We ran DFT-r2SCAN on CrNi8Ir2 in C2/m and found that its atomic volume is 11.5 Å³/atom.
We ran DFT-HSE06 on La3Bi2Sb in Immm and found that its theoretical band gap Eg is 0.00 eV.
When Hf5ZrN3 in C2/m is calculated with DFT-r2SCAN, the atomic volume is 15.5 Å³/atom.
When Na3Cd4F12 in Im-3 is calculated with DFT-r2SCAN, the ε2^inter(0.5 eV) is 0.72, the ε2^inter(0.75 eV) is 0.23, the ε2^inter(1 eV) is 0.14, the ε2^inter(1.25 eV) is 0.30, the ε2^inter(1.5 eV) is 1.2 and the ε2^inter(2 eV) is 0.45.
We ran DFT-r2SCAN on Pd5GaSe in P4/mmm and found that its ε2^inter(0.5 eV) is 46, its ε2^inter(0.75 eV) is 37, its ε2^inter(1 eV) is 47, its ε2^inter(1.25 eV) is 39, its ε2^inter(1.5 eV) is 41 and its ε2^inter(2 eV) is 21.
We ran r²SCAN with spin–orbit coupling on K2Ge2Se5 in P21/m and found that its hole-band spin splitting is 0.00 meV, its k-linear spin-splitting coefficient of the valence band is 0.00 eV Å, its CB spin splitting is 0.00 meV and its conduction-band spin-splitting coefficient α is 0.00 eV Å.
We ran r²SCAN+U on Sc3TiO6 in P-1 and found that its average Bader charge of Sc is 2.09 e, its average Bader charge of Ti is 2.05 e and its average Bader charge of O is -1.39 e.
We ran DFT-r2SCAN on Ba2MgAu3In4 in P-4m2 and found that its principal component of the electric field gradient at the barium site is 4.90 ×10²¹ V/m², its η of the EFG at Ba is 0.12, its abs(CQ) for Ba is 27.9 MHz, its maximum barium nuclear quadrupole resonance (NQR) frequency is 14.0 MHz, its principal component of the electric field gradient at the magnesium site is -0.80 ×10²¹ V/m² and its η of the EFG at Mg is 0.00.
We ran DFT-HSE06 on Ag2MnAuCl8 in P-1 and found that its max abs(m) in Mn atomic spheres is 3.79 μB.
When CuS2Cl6 in P-1 is calculated with r²SCAN+rVV10, the theoretical band gap Eg is 0.78 eV.
When RbCdIn2Cl5 in I4/mcm is calculated with r²SCAN+rVV10, the principal component of the electric field gradient at the indium site is 3.71 ×10²¹ V/m², the η of the EFG at In is 0.74, the abs(CQ) for In is 69.3 MHz and the maximum indium nuclear quadrupole resonance (NQR) frequency is 11.0 MHz.
When RuBrF3 in Cmmm is calculated with r²SCAN+rVV10, the average Bader charge of Ru is 1.82 e, the average Bader charge of Br is -0.11 e and the average Bader charge of F is -0.57 e.
We ran r²SCAN+rVV10 on ordered YTe0.75Se0.25 in R-3m and found that its electronic density of states N(EF) with SO coupling is 0.42 per eV per atom.
We ran DFT-r2SCAN on TiCu4Al in Cmmm and found that its dNN(Cu–Cu) is 2.49 Å, its distance between the nearest copper and aluminum atoms is 2.56 Å and its distance between the nearest titanium and copper atoms is 2.56 Å.
When Ba5Cd2As4O2 in C2/m is calculated with r²SCAN+rVV10, the occupation n_4p per As atom is 4.5, the centre of gravity of the occupied As 4p states with respect to the top of the valence band is -2.12 eV, the occupation n_2p per O atom is 5.3 and the centre of gravity of the occupied O 2p states with respect to the top of the valence band is -2.57 eV.
When Ra2MnNpO6 in Fm-3m is calculated with r²SCAN+U, the distance between the nearest neptunium and oxygen atoms is 2.09 Å, the distance between the nearest manganese and oxygen atoms is 2.18 Å and the distance between the nearest radium and oxygen atoms is 3.02 Å.
When Rb2NaNpS4 in P2/m is calculated with r²SCAN+rVV10, the VB1–VB2 splitting in the spin channel of the VBM is 0.32 eV.
When La3Ru3Zn in P2_1/m is calculated with DFT-r2SCAN, the Drude plasma frequency is 2.48 eV, the rms electron group velocity at EF is 2.93 ×10⁵ m/s, the bulk resistivity × electron mean free path is 26.0 ×10⁻¹⁶ Ω m², the lowest Drude plasma frequency is 2.19 eV, the Drude plasma energy (maximum over directions) is 2.90 eV and the ρ × λ (best axis) is 21.6 ×10⁻¹⁶ Ω m².
When Ti6ZnIn in P4/mmm is calculated with DFT-r2SCAN, the occupation n_3d per Ti atom is 3.0, the band center ε_3d − EF of occupied Ti states is -1.17 eV, the occupation n_3d per Zn atom is 9.9, the band center ε_3d − EF of occupied Zn states is -6.98 eV, the occupation n_5s per In atom is 1.2 and the band center ε_5s − EF of occupied In states is -6.44 eV.
We ran DFT-HSE06 on Y2H4S in R-3m and found that its theoretical band gap Eg is 1.87 eV.
When Fe3Se8 in R-3 is calculated with DFT-r2SCAN, the atomic volume is 20.9 Å³/atom.
We ran DFT-r2SCAN on BiCd3GaO6 in R3m and found that its occupation n_6s per Bi atom is 1.8, its centre of gravity of the occupied Bi 6s states with respect to the top of the valence band is -8.70 eV, its occupation n_6p per Bi atom is 1.3, its centre of gravity of the occupied Bi 6p states with respect to the top of the valence band is -4.15 eV, its occupation n_4d per Cd atom is 9.9 and its centre of gravity of the occupied Cd 4d states with respect to the top of the valence band is -7.26 eV.
We ran r²SCAN+rVV10 on Ca4AsTe2Br in P2/m and found that its occupation n_4s per As atom is 1.8, its centre of gravity of the occupied As 4s states with respect to the top of the valence band is -9.19 eV, its occupation n_4p per As atom is 5.0, its centre of gravity of the occupied As 4p states with respect to the top of the valence band is -0.97 eV, its occupation n_5s per Te atom is 1.8 and its centre of gravity of the occupied Te 5s states with respect to the top of the valence band is -10.71 eV.
We ran DFT-r2SCAN on NiCu in Pmma and found that its principal component of the electric field gradient at the nickel site is 0.86 ×10²¹ V/m², its η of the EFG at Ni is 0.44, its abs(CQ) for Ni is 3.38 MHz, its maximum nickel nuclear quadrupole resonance (NQR) frequency is 1.74 MHz, its principal component of the electric field gradient at the copper site is 0.57 ×10²¹ V/m² and its η of the EFG at Cu is 0.01.
We ran r²SCAN+U on LiCoAlF6 in P4_2nm and found that its principal component of the electric field gradient at the lithium site is 0.052 ×10²¹ V/m², its η of the EFG at Li is 0.87, its abs(CQ) for Li is 0.050 MHz, its maximum lithium nuclear quadrupole resonance (NQR) frequency is 0.028 MHz, its principal component of the electric field gradient at the cobalt site is -10.0 ×10²¹ V/m² and its η of the EFG at Co is 0.21.
We ran DFT-r2SCAN on Ca2Pd4AgGa3 in P-4m2 and found that its K0 is 95 GPa.
We ran DFT-r2SCAN on NpFe2Ge2 in C2/m and found that its ρλ figure of merit along the worst transport axis is 37.7 ×10⁻¹⁶ Ω m².
We ran r²SCAN+rVV10 on C9H7BrO2 in P1 and found that its avg. Bader vol. (C) is 8.7 Å^3, its avg. Bader vol. (H) is 5.8 Å^3, its avg. Bader vol. (O) is 17.8 Å^3 and its avg. Bader vol. (Br) is 32.8 Å^3.
When CuZn3O(PO4)2 in C2/m is calculated with r²SCAN shifted to the HSE06 gap, the direct optical absorption onset E_onset at 1 μm⁻¹ is 3.58 eV, the theoretical onset energy in excess of the band gap Eg is 0.08 eV, the direct optical absorption onset E_onset at 10 μm⁻¹ is 4.16 eV, the optical absorption coefficient for vertical transitions at a wavelength of 589 nm is 0.00 per μm and the η_max of an ideal 0.5 μm thick solar cell (direct transitions only) is 0.6 %.
When Li2Cr2Si4O11 in P-1 is calculated with r²SCAN+U, the atomic volume is 11.2 Å³/atom.
When Tl2BaRuF8 in P2/m is calculated with DFT-r2SCAN, the Ru-site μ_spin magnitude (incl. SOC) is 1.13 μB.
We ran DFT-r2SCAN on chalcopyrite zinc silicon arsenide and found that its avg. Bader vol. (Zn) is 15.6 Å^3, its avg. Bader vol. (Si) is 13.6 Å^3 and its avg. Bader vol. (As) is 28.3 Å^3.